DFT results

GGA-PBE predicts that cubic Au$_{2}$Bi (Fd$\bar{3}$m, #227) has a density of states within about 0.4 eV of the Fermi energy of 0.231 states/eV per atom.
LDA predicts that neutral V$_{\mathrm{B}}$ (site 1 of 2) in orthorhombic LiB$_{4}$Ge (Pmmm, #47) (supercell size: 24 atoms) has a density of states within about 0.4 eV of the Fermi energy of 0.204 states/eV per atom.
GGA-PBEsol predicts that Pd substituting for Rh in LaRhSi3 (I4mm) (20% Pd) has a density of states within about 0.4 eV of the Fermi energy of 0.338 states/eV per atom.
r²SCAN gives Pt$_{\mathrm{Fe}}$ in tetragonal FeNi$_{2}$ (I4/mmm, #139) (sublattice concentration 1/9) a density of states within about 0.4 eV of the Fermi energy of 0.779 states/eV per atom, a spin polarisation of the electronic states near the Fermi level of -58.74 %, a net spin magnetic moment per cell of 36.07 μB and a largest local spin magnetic moment μ$_{spin}$ of 3.054 μB.